SnS2 in R-3m; rVV10; calculated widest gap near the Fermi level 0.977 eV; calculated gap between filled and empty levels 0.977 eV [experiment: SnS2 (P-3m1): band gap = 2.2 eV (n-type)]
CaBa3 in P4/mmm, (110)-oriented surface, d_slab = 16.9 Å; r2SCAN; surface energy 0.36 J/m2
Sn3Ge7Si6 in Cm, P substituting for Ge (site 2 of 7), sublattice concentration 1/14; r²SCAN+SOC (remark: doubtful: it includes the strain energy of another functional's geometry); substitution energy 0.34 eV
PbFCl-type LaSF, P substituting for S, sublattice concentration 1/8; HSE06; lattice constant a 4.044 Å; lattice constant c 7.031 Å; mean distance from the doped site to its 13 nearest neighbours 3.220 Å; change in volume per atom 0.890 %
In3Ga5Al2P6As4 in C2; r2SCAN; hole mass (harmonic mean over directions) 0.206 m_e; energy of mixing from In4AlP3As2 and Ga4AlP3As2 in the I-4m2 structure 15.76 meV/atom
InTe in I4/mcm, Gd substituting for In (4-fold site), sublattice concentration 1/16; r2SCAN; substitution energy -2.14 eV
MgSiO3 ilmenite, Sb substituting for Si, sublattice concentration 1/8; PBEsol; substitution energy 6.69 eV
BiSO3F in P2_1/m, (010)-oriented surface, d_slab = 3.5 Å; LDA; ionization potential 6.12 eV
InCuBa3 in C2/m; r²SCAN+SOC; density of states within about 0.2 eV of the Fermi level 0.994 states/eV per atom
AlGaPt2Sr in I-4m2, (100)-oriented surface, d_slab = 6.3 Å; r2SCAN; work function 3.65 eV
Bi3Y6TeSe2 in C2/m; PBEsol (remark: without LO-TO splitting); highest zone-center phonon 183 cm-1
Ga2AlSb3 in P63mc, (10-10) surface, 11.2 Å film; HSE06; mean distance to the nearest neighbour 2.630 Å; distance between the film's outermost nuclei 9.344 Å; shortest distance between two atoms 2.567 Å
RuTaLiSi in F-43m, (110)-oriented surface, d_slab = 14.8 Å; r²SCAN+SOC; surface energy 2.30 J/m2
Ga2CaSr in Amm2, (010)-oriented surface, d_slab = 4.1 Å; PET-MAD-S 1.6 (machine-learned potential); surface energy 0.70 J/m2
Mg2ZrNi9 in R-3m, Ta substituting for Zr, 1 in 4; PBEsol; lattice constant a 4.694 Å; lattice constant c 23.37 Å; mean distance from the doped site to its 20 nearest neighbours 2.958 Å; change in volume per atom -0.609 %
InAuSb in F-43m, (110)-oriented surface, d_slab = 4.7 Å; PET-OMat-S (machine-learned potential); surface energy 0.32 J/m2
Pd3S in Cmcm, Br substituting for S, sublattice concentration 1/8; r2SCAN; density of states within about 0.4 eV of the Fermi level 0.503 states/eV per atom
L12 InPt3 in Pm-3m, (111)-oriented surface, d_slab = 11.5 Å; PET-MAD-S 1.6 (machine-learned potential); surface energy 1.40 J/m2
Hf3Y5As8 in R-3m, Ge substituting for As (next to 3 Hf and 3 Y), sublattice concentration 1/16; TM (remark: doubtful: it includes the strain energy of another functional's geometry); substitution energy 0.95 eV
Hg3Zn2S5 in Cm, neutral S vacancy (site 4 of 5), 30-atom cell; HSE06 (remark: doubtful); calculated widest gap near the Fermi level 1.211 eV; calculated gap between filled and empty levels 1.211 eV
Ba5V5O14 in P-3m1, Ti substituting for V (site 2 of 3), 1 in 5; HSE06 (remark: doubtful); net spin moment of the cell 3.896 μB; largest spin moment on one atom 2.266 μB
ScLaC in Pmmn, (010)-oriented surface, d_slab = 18.3 Å; r2SCAN; work function 2.66 eV
Zn2Ca3Sr in P4mm; HSE06; density of states within about 0.4 eV of the Fermi level 0.688 states/eV per atom
Sb4AsTe7 in P-3m1, Cl substituting for Te (site 4 of 4), doped with 14.3% chlorine; r²SCAN-L; density of states within about 0.4 eV of the Fermi level 0.374 states/eV per atom
Ni13Al3 in Amm2, Pb substituting for Al (next to 2 Al and 10 Ni), 1 in 6; r2SCAN; density of states within about 0.4 eV of the Fermi level 1.044 states/eV per atom; spin polarisation near the Fermi level -55.09 %; net spin moment of the cell 11.85 μB; largest spin moment on one atom 0.606 μB
Co2HfBGe in I4mm; r2SCAN; volume 12.0 Å³/atom
ScSrSb in P4/nmm, (100)-oriented surface, d_slab = 6.8 Å; PBEsol; surface energy 0.85 J/m2
ThNI, Br substituting for I in a sheet, 25% Br; PBEsol+D3(BJ)+SOC; electron affinity 3.26 eV
H2MnPCO6 in C2/m; HISS; calculated widest gap near the Fermi level 5.361 eV; calculated gap between filled and empty levels 5.361 eV; largest spin moment on one atom 4.488 μB
Ni4GeSi in Pmn21; MACE-MPA-0 (machine-learned potential); volume 11.4 Å³/atom
AuO in I4_1/a, (110)-oriented surface, d_slab = 9.6 Å; WC; electron affinity 6.30 eV
MnRaTeO6 in P312; r2SCAN; largest spin moment on one atom 2.646 μB